Crystal, Case, Functional, Remark, ¹¹⁵In quadrupolar coupling constant C_Q [MHz]
a-InGaO (In:Ga = 1:5), "In atom (bonded to 5 O and 1 H; to 6 O without the defect; 1.86 Å from the defect) at an O vacancy holding one H (charge -1; as H on metal; the missing O was bonded to 1 In and 2 Ga; nearest metals Ga at 1.3 Å, Ga at 1.8 Å, In at 2.4 Å, Ga at 3.1 Å and Ga at 3.6 Å)", LAK on r2SCAN geometries, "such values missed their lab check, which had only other elements; a learned potential made the glass; the structure isn't a minimum in HSE06; it may ionize in a larger cell; metals trap two of the electrons, and in HSE06 such forms are almost never as stable as charge +1; the sign means little, as η is near 1", -210
a-InGaZnO (In:Ga:Zn = 10:1:1), "In atom (bonded to 5 O; 3.75 Å from the defect) at interstitial H (charge +1; as a hydroxyl; nearest metals In at 2.6 Å, In at 2.6 Å, Zn at 2.7 Å, In at 2.8 Å and In at 3.3 Å)", HSE06 on r2SCAN geometries, "such values missed their lab check, which had only other elements; a learned potential made the glass", 116